r2SCAN meta-GGA run on antiperovskite La3InN (Pm-3m), neutral In vacancy, 40-atom cell finished: average outward movement of the atoms coordinating the defect site = 0.072 Å, maximum host-atom displacement = 0.072 Å
r2SCAN meta-GGA run on SrMg2Rh intermetallic (R3m, #160), neutral vacancy on the Rh sublattice (V(Rh)), 32-atom host supercell finished: average outward movement of the atoms coordinating the defect site = 0.141 Å, maximum host-atom displacement = 0.658 Å